Calculated properties

half-Heusler LiInSn, holes
functional: HSE06+SOC
Seebeck coefficient at 600 K and a carrier concentration of 1e+18 cm⁻³: -48 μV K⁻¹
Seebeck coefficient at 600 K and a carrier concentration of 1e+19 cm⁻³: -42 μV K⁻¹
Seebeck coefficient at 600 K and a carrier concentration of 1e+20 cm⁻³: 35 μV K⁻¹
Seebeck coefficient at 600 K and a carrier concentration of 1e+21 cm⁻³: 37 μV K⁻¹

Ba2Mg3F10 [C2/m], electrons
functional: r²SCAN+SOC
Seebeck coefficient at 600 K and a carrier concentration of 1e+18 cm⁻³: -499 μV K⁻¹
Seebeck coefficient at 600 K and a carrier concentration of 1e+19 cm⁻³: -303 μV K⁻¹
Seebeck coefficient at 600 K and a carrier concentration of 1e+20 cm⁻³: -128 μV K⁻¹

Cu3ScS3 [R-3], holes
functional: r²SCAN+SOC
remark: The undoped crystal's own electrons and holes change the coefficient by 10 μV/K or more up to 10¹⁸ per cm³ at 900 K, and the second set's often at heavier doping and lower temperature too. Those values hang on the gap, and on giving electrons and holes the same relaxation time. r2SCAN usually makes a gap too narrow. HSE06 gives these bands a gap of 1.95 eV
Seebeck coefficient at 600 K and a carrier concentration of 1e+18 cm⁻³: 667 μV K⁻¹
Seebeck coefficient at 600 K and a carrier concentration of 1e+19 cm⁻³: 470 μV K⁻¹
Seebeck coefficient at 600 K and a carrier concentration of 1e+20 cm⁻³: 281 μV K⁻¹
Seebeck coefficient at 600 K and a carrier concentration of 1e+21 cm⁻³: 124 μV K⁻¹

LiBa4CuO4(CO3)2 [I-42m], holes
functional: r²SCAN+SOC
remark: The undoped crystal's own electrons and holes change the coefficient by 10 μV/K or more up to 10¹⁸ per cm³ at 900 K, and the second set's often at heavier doping and lower temperature too. Those values hang on the gap, and on giving electrons and holes the same relaxation time. r2SCAN usually makes a gap too narrow. HSE06 gives these bands a gap of 2.69 eV
Seebeck coefficient at 600 K and a carrier concentration of 1e+18 cm⁻³: 686 μV K⁻¹
Seebeck coefficient at 600 K and a carrier concentration of 1e+19 cm⁻³: 488 μV K⁻¹
Seebeck coefficient at 600 K and a carrier concentration of 1e+20 cm⁻³: 290 μV K⁻¹
Seebeck coefficient at 600 K and a carrier concentration of 1e+21 cm⁻³: 99 μV K⁻¹

Rb5SiO4(OH) [C2/m], n-type conduction
functional: HSE06+SOC
Seebeck coefficient at 600 K and a carrier concentration of 1e+18 cm⁻³: -483 μV K⁻¹
Seebeck coefficient at 600 K and a carrier concentration of 1e+19 cm⁻³: -288 μV K⁻¹
Seebeck coefficient at 600 K and a carrier concentration of 1e+20 cm⁻³: -115 μV K⁻¹

Bi14Mo5O36 [C2], holes
functional: hybrid DFT (HSE06)
remark: The holes are so heavy that they may hop rather than move in bands, which the calculation assumes
Seebeck coefficient at 600 K and a carrier concentration of 1e+18 cm⁻³: 803 μV K⁻¹
Seebeck coefficient at 600 K and a carrier concentration of 1e+19 cm⁻³: 605 μV K⁻¹
Seebeck coefficient at 600 K and a carrier concentration of 1e+20 cm⁻³: 406 μV K⁻¹
Seebeck coefficient at 600 K and a carrier concentration of 1e+21 cm⁻³: 208 μV K⁻¹

Li4UO5 [I4/m], holes
functional: HSE06+SOC
Seebeck coefficient at 600 K and a carrier concentration of 1e+18 cm⁻³: 780 μV K⁻¹
Seebeck coefficient at 600 K and a carrier concentration of 1e+19 cm⁻³: 582 μV K⁻¹
Seebeck coefficient at 600 K and a carrier concentration of 1e+20 cm⁻³: 385 μV K⁻¹
Seebeck coefficient at 600 K and a carrier concentration of 1e+21 cm⁻³: 199 μV K⁻¹

KSb2(PO4)(SO4)2 [P-1], n-type conduction
functional: r²SCAN+SOC
Seebeck coefficient at 600 K and a carrier concentration of 1e+18 cm⁻³: -689 μV K⁻¹
Seebeck coefficient at 600 K and a carrier concentration of 1e+19 cm⁻³: -490 μV K⁻¹
Seebeck coefficient at 600 K and a carrier concentration of 1e+20 cm⁻³: -293 μV K⁻¹
Seebeck coefficient at 600 K and a carrier concentration of 1e+21 cm⁻³: -112 μV K⁻¹

CaGe(PO4)2 [C2/c], n-type conduction
functional: HSE06+SOC
Seebeck coefficient at 600 K and a carrier concentration of 1e+18 cm⁻³: -547 μV K⁻¹
Seebeck coefficient at 600 K and a carrier concentration of 1e+19 cm⁻³: -351 μV K⁻¹
Seebeck coefficient at 600 K and a carrier concentration of 1e+20 cm⁻³: -175 μV K⁻¹
Seebeck coefficient at 600 K and a carrier concentration of 1e+21 cm⁻³: -91 μV K⁻¹

CsTcO4 [Pnma], holes
functional: HSE06+SOC
remark: The holes are so heavy that they may hop rather than move in bands, which the calculation assumes
Seebeck coefficient at 600 K and a carrier concentration of 1e+18 cm⁻³: 872 μV K⁻¹
Seebeck coefficient at 600 K and a carrier concentration of 1e+19 cm⁻³: 674 μV K⁻¹
Seebeck coefficient at 600 K and a carrier concentration of 1e+20 cm⁻³: 475 μV K⁻¹
Seebeck coefficient at 600 K and a carrier concentration of 1e+21 cm⁻³: 278 μV K⁻¹

AgCu2SbSe4 [I-42m], holes
functional: r²SCAN+SOC
remark: The undoped crystal's own electrons and holes change the coefficient by 10 μV/K or more up to 10²⁰ per cm³ at 300 K, up to 10²⁰ at 600 K and up to 10²¹ at 900 K, and the second set's often at heavier doping and lower temperature too. Those values, of which some even have their sign reversed, hang on the overlap, and on giving electrons and holes the same relaxation time. r2SCAN can close a real gap
Seebeck coefficient at 600 K and a carrier concentration of 1e+18 cm⁻³: 10 μV K⁻¹
Seebeck coefficient at 600 K and a carrier concentration of 1e+19 cm⁻³: 18 μV K⁻¹
Seebeck coefficient at 600 K and a carrier concentration of 1e+20 cm⁻³: 82 μV K⁻¹
Seebeck coefficient at 600 K and a carrier concentration of 1e+21 cm⁻³: 107 μV K⁻¹

Bi3AlO6 [Cmc21], n-type conduction
functional: HSE06+SOC
Seebeck coefficient at 600 K and a carrier concentration of 1e+18 cm⁻³: -680 μV K⁻¹
Seebeck coefficient at 600 K and a carrier concentration of 1e+19 cm⁻³: -482 μV K⁻¹
Seebeck coefficient at 600 K and a carrier concentration of 1e+20 cm⁻³: -285 μV K⁻¹
Seebeck coefficient at 600 K and a carrier concentration of 1e+21 cm⁻³: -98 μV K⁻¹

2H-CuGaO2, holes
functional: r²SCAN+SOC
remark: The undoped crystal's own electrons and holes change the coefficient by 10 μV/K or more up to 10¹⁸ per cm³ at 900 K, and the second set's often at heavier doping and lower temperature too. Those values hang on the gap, and on giving electrons and holes the same relaxation time. r2SCAN usually makes a gap too narrow. HSE06 gives these bands a gap of 2.44 eV
Seebeck coefficient at 600 K and a carrier concentration of 1e+18 cm⁻³: 877 μV K⁻¹
Seebeck coefficient at 600 K and a carrier concentration of 1e+19 cm⁻³: 679 μV K⁻¹
Seebeck coefficient at 600 K and a carrier concentration of 1e+20 cm⁻³: 480 μV K⁻¹
Seebeck coefficient at 600 K and a carrier concentration of 1e+21 cm⁻³: 279 μV K⁻¹

UB2O6 [C2/c], holes
functional: r²SCAN+SOC
remark: The holes are so heavy that they may hop rather than move in bands, which the calculation assumes
Seebeck coefficient at 600 K and a carrier concentration of 1e+18 cm⁻³: 784 μV K⁻¹
Seebeck coefficient at 600 K and a carrier concentration of 1e+19 cm⁻³: 586 μV K⁻¹
Seebeck coefficient at 600 K and a carrier concentration of 1e+20 cm⁻³: 388 μV K⁻¹
Seebeck coefficient at 600 K and a carrier concentration of 1e+21 cm⁻³: 197 μV K⁻¹

TeS2O8 [C2/m], n-type conduction
functional: HSE06+SOC
Seebeck coefficient at 600 K and a carrier concentration of 1e+18 cm⁻³: -605 μV K⁻¹
Seebeck coefficient at 600 K and a carrier concentration of 1e+19 cm⁻³: -408 μV K⁻¹
Seebeck coefficient at 600 K and a carrier concentration of 1e+20 cm⁻³: -218 μV K⁻¹
Seebeck coefficient at 600 K and a carrier concentration of 1e+21 cm⁻³: -77 μV K⁻¹

Rb5InPb8 [R-3m], holes
functional: r²SCAN+SOC
remark: The undoped crystal's own electrons and holes change the coefficient by 10 μV/K or more up to 10¹⁹ per cm³ at 600 K and up to 10²⁰ at 900 K, and the second set's often at heavier doping and lower temperature too. Those values hang on the gap, and on giving electrons and holes the same relaxation time. r2SCAN usually makes a gap too narrow. HSE06 gives these bands a gap of 0.51 eV
Seebeck coefficient at 600 K and a carrier concentration of 1e+18 cm⁻³: 44 μV K⁻¹
Seebeck coefficient at 600 K and a carrier concentration of 1e+19 cm⁻³: 343 μV K⁻¹
Seebeck coefficient at 600 K and a carrier concentration of 1e+20 cm⁻³: 248 μV K⁻¹
Seebeck coefficient at 600 K and a carrier concentration of 1e+21 cm⁻³: 59 μV K⁻¹

ordered Sr0.5Ca0.5As [P-62m], holes
functional: HSE06+SOC
Seebeck coefficient at 600 K and a carrier concentration of 1e+18 cm⁻³: 342 μV K⁻¹
Seebeck coefficient at 600 K and a carrier concentration of 1e+19 cm⁻³: 311 μV K⁻¹
Seebeck coefficient at 600 K and a carrier concentration of 1e+20 cm⁻³: 147 μV K⁻¹
Seebeck coefficient at 600 K and a carrier concentration of 1e+21 cm⁻³: 56 μV K⁻¹

TlLuS2 [R-3m], n-type conduction
functional: r²SCAN+SOC
Seebeck coefficient at 600 K and a carrier concentration of 1e+18 cm⁻³: -661 μV K⁻¹
Seebeck coefficient at 600 K and a carrier concentration of 1e+19 cm⁻³: -463 μV K⁻¹
Seebeck coefficient at 600 K and a carrier concentration of 1e+20 cm⁻³: -268 μV K⁻¹
Seebeck coefficient at 600 K and a carrier concentration of 1e+21 cm⁻³: -100 μV K⁻¹

Ga(IO3)3 [P63], holes
functional: r²SCAN+SOC
remark: The holes are so heavy that they may hop rather than move in bands, which the calculation assumes
Seebeck coefficient at 600 K and a carrier concentration of 1e+18 cm⁻³: 840 μV K⁻¹
Seebeck coefficient at 600 K and a carrier concentration of 1e+19 cm⁻³: 642 μV K⁻¹
Seebeck coefficient at 600 K and a carrier concentration of 1e+20 cm⁻³: 443 μV K⁻¹
Seebeck coefficient at 600 K and a carrier concentration of 1e+21 cm⁻³: 245 μV K⁻¹

Ge2AsS2 [C2/m], holes
functional: HSE06+SOC
Seebeck coefficient at 600 K and a carrier concentration of 1e+18 cm⁻³: 10 μV K⁻¹
Seebeck coefficient at 600 K and a carrier concentration of 1e+19 cm⁻³: 10 μV K⁻¹
Seebeck coefficient at 600 K and a carrier concentration of 1e+20 cm⁻³: 9 μV K⁻¹
Seebeck coefficient at 600 K and a carrier concentration of 1e+21 cm⁻³: 4 μV K⁻¹

BaSrTiO4 [I4mm], holes
functional: r²SCAN+SOC
Seebeck coefficient at 600 K and a carrier concentration of 1e+18 cm⁻³: 809 μV K⁻¹
Seebeck coefficient at 600 K and a carrier concentration of 1e+19 cm⁻³: 610 μV K⁻¹
Seebeck coefficient at 600 K and a carrier concentration of 1e+20 cm⁻³: 412 μV K⁻¹
Seebeck coefficient at 600 K and a carrier concentration of 1e+21 cm⁻³: 220 μV K⁻¹

Sr2InTaO6 [P21/c], holes
functional: r²SCAN+SOC
Seebeck coefficient at 600 K and a carrier concentration of 1e+18 cm⁻³: 831 μV K⁻¹
Seebeck coefficient at 600 K and a carrier concentration of 1e+19 cm⁻³: 632 μV K⁻¹
Seebeck coefficient at 600 K and a carrier concentration of 1e+20 cm⁻³: 434 μV K⁻¹
Seebeck coefficient at 600 K and a carrier concentration of 1e+21 cm⁻³: 239 μV K⁻¹

Ag3Bi3SnSe8 [R-3m], n-type conduction
functional: r²SCAN+SOC
remark: The undoped crystal's own electrons and holes change the coefficient by 10 μV/K or more up to 10¹⁹ per cm³ at 300 K, up to 10²⁰ at 600 K and up to 10²⁰ at 900 K, and the second set's often at heavier doping and lower temperature too. Those values, of which some even have their sign reversed, hang on the gap, and on giving electrons and holes the same relaxation time. r2SCAN usually makes a gap too narrow. HSE06 gives these bands a gap of 0.45 eV
Seebeck coefficient at 600 K and a carrier concentration of 1e+18 cm⁻³: 94 μV K⁻¹
Seebeck coefficient at 600 K and a carrier concentration of 1e+19 cm⁻³: 43 μV K⁻¹
Seebeck coefficient at 600 K and a carrier concentration of 1e+20 cm⁻³: -131 μV K⁻¹
Seebeck coefficient at 600 K and a carrier concentration of 1e+21 cm⁻³: -57 μV K⁻¹

YbMgGa4 [P-6m2], n-type conduction
functional: HSE06+SOC
Seebeck coefficient at 600 K and a carrier concentration of 1e+18 cm⁻³: -17 μV K⁻¹
Seebeck coefficient at 600 K and a carrier concentration of 1e+19 cm⁻³: -17 μV K⁻¹
Seebeck coefficient at 600 K and a carrier concentration of 1e+20 cm⁻³: -17 μV K⁻¹
Seebeck coefficient at 600 K and a carrier concentration of 1e+21 cm⁻³: -16 μV K⁻¹

BaCa2Sb2 [P-3m1], electrons
functional: r²SCAN+SOC
Seebeck coefficient at 600 K and a carrier concentration of 1e+18 cm⁻³: -621 μV K⁻¹
Seebeck coefficient at 600 K and a carrier concentration of 1e+19 cm⁻³: -423 μV K⁻¹
Seebeck coefficient at 600 K and a carrier concentration of 1e+20 cm⁻³: -231 μV K⁻¹
Seebeck coefficient at 600 K and a carrier concentration of 1e+21 cm⁻³: -77 μV K⁻¹

spinel AgIn5S8, n-type conduction
functional: r²SCAN+SOC
remark: The undoped crystal's own electrons and holes change the coefficient by 10 μV/K or more up to 10¹⁸ per cm³ at 600 K and up to 10¹⁹ at 900 K, and the second set's often at heavier doping and lower temperature too. Those values hang on the gap, and on giving electrons and holes the same relaxation time. r2SCAN usually makes a gap too narrow. HSE06 gives these bands a gap of 0.95 eV
Seebeck coefficient at 600 K and a carrier concentration of 1e+18 cm⁻³: -253 μV K⁻¹
Seebeck coefficient at 600 K and a carrier concentration of 1e+19 cm⁻³: -146 μV K⁻¹
Seebeck coefficient at 600 K and a carrier concentration of 1e+20 cm⁻³: -46 μV K⁻¹

TlF3 [Pnma], n-type conduction
functional: r²SCAN+SOC
Seebeck coefficient at 600 K and a carrier concentration of 1e+18 cm⁻³: -438 μV K⁻¹
Seebeck coefficient at 600 K and a carrier concentration of 1e+19 cm⁻³: -245 μV K⁻¹
Seebeck coefficient at 600 K and a carrier concentration of 1e+20 cm⁻³: -89 μV K⁻¹

zincblende CdSe [F-43m], holes
functional: r²SCAN+SOC
remark: The undoped crystal's own electrons and holes change the coefficient by 10 μV/K or more up to 10¹⁸ per cm³ at 900 K, and the second set's often at heavier doping and lower temperature too. Those values hang on the gap, and on giving electrons and holes the same relaxation time. r2SCAN usually makes a gap too narrow. HSE06 gives these bands a gap of 1.39 eV
Seebeck coefficient at 600 K and a carrier concentration of 1e+18 cm⁻³: 612 μV K⁻¹
Seebeck coefficient at 600 K and a carrier concentration of 1e+19 cm⁻³: 414 μV K⁻¹
Seebeck coefficient at 600 K and a carrier concentration of 1e+20 cm⁻³: 227 μV K⁻¹
Seebeck coefficient at 600 K and a carrier concentration of 1e+21 cm⁻³: 97 μV K⁻¹

K2CN2 [C2/m], n-type conduction
functional: HSE06+SOC
Seebeck coefficient at 600 K and a carrier concentration of 1e+18 cm⁻³: -539 μV K⁻¹
Seebeck coefficient at 600 K and a carrier concentration of 1e+19 cm⁻³: -342 μV K⁻¹
Seebeck coefficient at 600 K and a carrier concentration of 1e+20 cm⁻³: -159 μV K⁻¹
Seebeck coefficient at 600 K and a carrier concentration of 1e+21 cm⁻³: -44 μV K⁻¹

inverse spinel Zn2SnO4 [Imma], holes
functional: HSE06+SOC
Seebeck coefficient at 600 K and a carrier concentration of 1e+18 cm⁻³: 774 μV K⁻¹
Seebeck coefficient at 600 K and a carrier concentration of 1e+19 cm⁻³: 576 μV K⁻¹
Seebeck coefficient at 600 K and a carrier concentration of 1e+20 cm⁻³: 377 μV K⁻¹
Seebeck coefficient at 600 K and a carrier concentration of 1e+21 cm⁻³: 173 μV K⁻¹

Sr4SnS5 [I4], holes
functional: r²SCAN+SOC
Seebeck coefficient at 600 K and a carrier concentration of 1e+18 cm⁻³: 675 μV K⁻¹
Seebeck coefficient at 600 K and a carrier concentration of 1e+19 cm⁻³: 476 μV K⁻¹
Seebeck coefficient at 600 K and a carrier concentration of 1e+20 cm⁻³: 276 μV K⁻¹
Seebeck coefficient at 600 K and a carrier concentration of 1e+21 cm⁻³: 63 μV K⁻¹

ordered Hf0.5Ti0.5O2 [P21212], holes
functional: r²SCAN+SOC
Seebeck coefficient at 600 K and a carrier concentration of 1e+18 cm⁻³: 816 μV K⁻¹
Seebeck coefficient at 600 K and a carrier concentration of 1e+19 cm⁻³: 618 μV K⁻¹
Seebeck coefficient at 600 K and a carrier concentration of 1e+20 cm⁻³: 421 μV K⁻¹
Seebeck coefficient at 600 K and a carrier concentration of 1e+21 cm⁻³: 235 μV K⁻¹